compound & system & functional & remark & result \\
\hline
180° wall with an (010) wall plane in the polar o-phase (Pca2_1) of Hf$_{0.250}$Zr$_{0.750}$O$_{2}$ & tetragonal distortion pattern reversed across the wall, polar layers aligned, Pbca-like at the wall, single random configuration of 168 sites & PBEsol on r²SCAN+rVV10 geometries & not checked against measurements & domain wall energy density -21 mJ/m² \\
180° domain wall parallel to (11$\bar{2}$0) in Al$_{0.667}$Mg$_{0.167}$Hf$_{0.167}$N (wurtzite, P6_3mc) & armchair inversion domain wall, one random 240-site supercell & PBEsol on r²SCAN+rVV10 geometries & not checked against measurements & domain wall energy density 237 mJ/m²; mean domain-wall motion barrier (rigid planar wall, one step) 142 mJ/m² \\
180° domain wall parallel to (10$\bar{1}$0) in CuI (wurtzite, P6_3mc) & zigzag inversion domain boundary IDB* & r2SCAN & not checked against measurements; the functionals may have ended in unlike forms of the wall & domain wall energy density 15.6 mJ/m² \\
180° wall with an (110) wall plane in the polar o-phase (Pca2_1) of Hf$_{0.75}$Zr$_{0.25}$O$_{2}$ & a twin that exchanges a and b, by the operation (b,-a,-c), cations ordered with one Zr in each 12-atom cell & r²SCAN+rVV10 & not checked against measurements; the cell's two walls differ & domain wall energy density 558.9 mJ/m²; energy barrier for collective wall migration by one step (O remains in its cation tetrahedron) 101.5 mJ/m²; intrinsic coercive field for rigid wall motion at 0 K, with O atoms staying within their cation tetrahedra 11 MV/cm \\
180° wall with an (110) wall plane in the polar o-phase (Pca2_1) of Hf$_{0.5}$Zr$_{0.5}$O$_{2}$ & with the tetragonal pattern kept and the polar layers in register, cations ordered in planes that alternate along c & HSE06 on r²SCAN+rVV10 geometries & not checked against measurements; the cell's two walls differ & domain wall energy density 305.5 mJ/m²; barrier for the whole domain wall to move one step, with oxygen crossing the cation plane 605.7 mJ/m² \\